Computed values

Formula, Space group, Case, Functional, Remark, Result
Th₂O₂S, P3̄m1, -, r2SCAN, -, shear modulus 66 GPa; Young's modulus 172 GPa
Pd₄CsTeSe, Amm2, -, r2SCAN, -, density 7.58 g/cm³; energy above competing phases 48 meV/atom; cohesive energy 3.62 eV/atom; states at Fermi level 0.56 per eV per atom
Th₃GaIn₂CsTe₃, C2/m, -, r2SCAN+rVV10, -, shear modulus 20 GPa; Young's modulus 52 GPa
Cs3ZnCl5, I4/mcm, (100) surface, r2SCAN, -, ionization energy 6.0 eV
RhPtSbTe₃ (0 0 1), P2₁, slab: large, r2SCAN, -, adsorption energy of OH by r2SCAN 0.63 eV; adsorption energy of OOH by r2SCAN 3.88 eV; adsorption energy of OH less that of OOH by r2SCAN -3.25 eV
TiMn₂O₆, P4₂/mnm, element: O, r2SCAN+U, -, energy of a vacancy of O in a face -0.11 eV
SrBa₃Si₂ (1 0 1), P2₁/m, -, PBEsol, perhaps lowered by a distortion, surface energy 0.6 J/m²
Y₃KO₄F₂, P3̄m1, -, r2SCAN+rVV10, -, volume 15 Å³ per atom
CsCa2Cu9As5, P-6m2, -, r2SCAN, -, magnetic moment 0.0 μB per atom
VTiO₄, C222₁, -, r2SCAN+U, -, formation energy -2.9 eV per atom
SnPbTe₂, R3̄m, -, G0W0@r2SCAN, -, calculated band gap by G0W0 0.68 eV
NaAgZnGeO4, I-4, -, r2SCAN, -, magnetic moment 0.0 μB per atom
Al₈Ga₂₃TiSb₃₂, Cmm2, -, r2SCAN+rVV10, -, formation energy -0.2 eV per atom
Mg2Hf5O12, P1, -, HSE06, -, calculated least direct gap 6.15 eV
Th₃Cu₂S₇, P2₁/c, -, r2SCAN, -, magnetic moment 0.0 μB per atom
Er8Os5Cu3, P4/mmm, -, r2SCAN, -, density 13.46 g/cm³; energy above competing phases 51 meV/atom; states at Fermi level 0.40 per eV per atom